{"compound": "(110) CuCl surface", "system": "reaction Cu* + Cl* + Htfac(g) → Cu(tfac)* + HCl(g) (tfac = trifluoroacetylacetonate) at a top Cu atom (originally bonded to 3 Cl), A = 1.60 nm² per surface cell", "method": "rev-vdW-DF2//r2SCAN+rVV10", "remark": "not checked against measurements; the whole slab distorted, so it may not be the real surface", "ligand-uptake reaction energy [eV]": 0.71}
{"compound": "hydroxylated monoclinic HfO2(-111), with 2.3 terminal OH, 2.3 bridging OH and 2.3 H2O per nm²", "system": "surface O atom (bonded to Hf, and to Ta of the adsorbate; accepting an H bond from O; 0.3 Å below the adsorbate-free surface's top heavy atom) beside the adsorbed product of the step O-H* + Ta(NMe2)5 → O-Ta(NMe2)4* + HNMe2, coverage 0.76 per nm²", "method": "r2SCAN+rVV10", "remark": "the product may have lower forms", "bond distance R(O–Hf) [Å]": 2.11, "r(O_surf–Ta_ads) [Å]": 1.90, "H···A hydrogen-bond length (accepted from O) [Å]": 1.56}
{"compound": "amorphous SiBCN with 8% H (modelled as Si28B24N54C8H10)", "system": "one NO molecule, at one cell's bottleneck, in a ring of 8 Si, 3 B and 11 N atoms, centred 1.95 Å from the nearest atom of the undisturbed glass, closest contact O to H 2.00 Å", "method": "r2SCAN+rVV10", "remark": "the glass is a bond-switching model; the search can miss sites where the gas takes an electron or reacts; for the intact gas, which may also react with the glass", "jump distance [Å]": 6.1, "maximum host-atom displacement between the endpoints of the migration step [Å]": 0.1, "barrier height of that single hop above the higher of its two minima, at coarser numerical settings [eV]": 1.08, "single-jump Ea from the more stable side (coarser settings) [eV]": 1.19}
{"compound": "bare (100) face of TiN", "system": "C atom (in C2H6N; bonded to 3 H and N; one of 2 alike) of the adsorbed product of the step Zr(NMe2)4 → Zr(NMe2)3* + NMe2*, at a coverage of 0.86/nm²", "method": "r2SCAN+rVV10", "remark": "the program warned about the relaxation's electronic state; the product may have lower forms", "smallest bond length d(C–H) [Å]": 1.09, "max. C-H bond distance [Å]": 1.11, "bond distance R(C–N) [Å]": 1.44, "height h above the top non-H atom of the adsorbate-free slab [Å]": 3.0}
{"compound": "Fd-3m Si_(1−x)Mn_x with x = 0.781% (3.9×10²⁰ substitutional Mn atoms per cm³)", "system": "periodically doped with neutral impurities, r2SCAN cell parameters from before doping, excluding SOC", "method": "LAK on r2SCAN geometries", "remark": "not checked against measurements", "relative conduction band velocity at EF assuming one electron per dopant (doped over undoped, with the dopant-array band-folding correction)": 0.98, "spectral weight retained by the unfolded CB at the energy that one electron per dopant would fill it to [%]": 93, "fraction of conduction-band weight on manganese at the level one electron per dopant would fill to [%]": 7.0, "contribution of the replaced host atom to the conduction band before doping, at the Fermi level for one electron per dopant [%]": 0.8}
{"compound": "rutile TiO2 with 1 Ti replaced by Sr and 2 by Ta in a supercell of 16 formula units", "system": "most stable of the configurations tested, unstressed P1 structure, axes as in ideal rutile with a ≤ b", "method": "DFT-PBEsol", "remark": "the same calculation in PBEsol on the r2SCAN+rVV10 structure missed its lab check; the rutile cell can't hold a distortion that may lower it", "optical dielectric constant along the a axis": 6.57, "b-axis optical permittivity": 6.60, "cc component of the high-frequency dielectric tensor ε∞": 7.58}
{"compound": "antiferrodistortive SrTiO3", "system": "aluminum on the titanium site neighboring the hydrogen interstitial (Al(Ti)–H(i)), charge 0, C1 but nearly Cs symmetry, atom: the defect's H, with 1 O, 1 Ti and 2 Sr as neighbours", "method": "DFT-r2SCAN", "remark": "the perfect host has unstable modes in r2SCAN", "ωE (stiffest axis, all other atoms clamped) [cm-1]": 3489, "Einstein wavenumber along the intermediate principal axis (all other atoms fixed) [cm-1]": 963, "Einstein-oscillator wavenumber ν̃_E for one atom vibrating along its axis of smallest force constant in an otherwise rigid lattice [cm-1]": 785}
{"compound": "hydroxylated α-quartz SiO2(0001) (9.7 geminal OH/nm²)", "system": "C atom (in a molecule with no bond to the surface; bonded to H, O and 2 C) of intact adsorbed iPrOH, at a coverage of 0.70/nm²", "method": "HSE06 ΔSCF on r2SCAN+rVV10 geometries", "remark": "its lab check passed, but had no case like this", "C 1s core-level binding energy (CLBE, from the surface's pre-adsorption vacuum level, aligned to one measured peak) [eV]": 292.11}
{"compound": "3C-SiC", "space_group": "F-43m", "system": "Cr on Si's site, net spin 1 μB at charge +1 and 2 μB at charge 0", "method": "HSE06 + one-dimensional multiphonon theory", "remark": "other routes probably dominate; such values missed their lab check badly, and real capture can be far faster", "direct multiphonon hole capture cross-section at 300 K, charge state 0 [cm²]": 2.3e-22, "direct multiphonon hole capture cross-section at 150 K, charge state 0 [cm²]": 3.3e-22, "direct multiphonon hole capture cross-section at 450 K, charge state 0 [cm²]": 1.8e-22, "direct multiphonon hole capture coefficient at 300 K for the defect in charge state 0 [cm³/s]": 2e-15, "local Arrhenius activation energy of the cross-section for capturing a hole at charge 0, near 300 K [eV]": -0.01}
{"compound": "Ru(0001)-(2×2) with 0.25 ML of O in hcp sites", "system": "O atom (bonded to C and Si, and to Ru of the surface; one of 2 alike) of intact adsorbed (3-aminopropyl)triethoxysilane, at a coverage of 0.57/nm²", "method": "RPBE ΔSCF on r2SCAN+rVV10 geometries", "remark": "its lab check passed, but had no case like this", "BE(O 1s) relative to the Fermi edge with single-line experimental calibration [eV]": 532.28}
{"compound": "wurtzite GaN", "space_group": "P63mc", "system": "Al on Ga's site next to Si on Ga's site, charge +1, Cs symmetry, local vibrational mode: the 5th highest of 9 found about its light atoms, shared by the defect's Al and Si, in a phonon gap", "method": "DFT-r2SCAN", "remark": "its lab check passed, but had no case like this; further local modes may be missing", "harmonic vibrational frequency shift on substituting ³⁰Si for the defect's ²⁸Si [cm-1]": -3.6}
{"compound": "a shorted capacitor of wurtzite Al0.67Sc0.33N (0001) between Pt(111) electrodes", "system": "8 cation planes thick, ordered alloy with zigzag chains of the rarer cation, fcc Pt strained to fit the film, abrupt single-domain model, polarized from bottom to top, with one N vacancy in the layer of cation plane 4 from the bottom, one per 55 Å², neutral cell", "method": "RPBE on r2SCAN+rVV10 geometries", "remark": "not checked against measurements", "ΔE_vac (ref. N2, 0 K, uncorrected) [eV]": 3.11}